Simulation summary

| crystal | space group | case | functional | remark | result |
|---|---|---|---|---|---|
| Pb2CdSnS4 | Pmm2 | neutral Sn-on-Pb antisite (site 2 of 2), 32-atom cell | DFT-r2SCAN | - | calculated ε(lowest unoccupied) − ε(highest occupied) 0.000 eV |
| Ga3N2As | P3m1 | neutral N vacancy (site 3 of 4), 36-atom cell, from the pure elements | DFT-HSE06 | doubtful: it includes the strain energy of another functional's geometry | ΔEf 3.0 eV |
| CsNa2Bi | P-3m1 | Te substituting for Bi, 1 in 8 | DFT-r2SCAN | - | ⟨dNN⟩ (dopant site, 10-fold coordination) 3.570 angstrom; relative variation of the volume per atom 27.58 % |
| In4Al2N5P | P3m1 | O substituting for N (site 5 of 5), 1 in 15 | DFT-r2SCAN | - | lattice constant a 3.528 angstrom; c-axis lattice parameter 17.23 angstrom; mean dopant–nearest-neighbour distance 1.852 angstrom; relative variation of the volume per atom 0.797 % |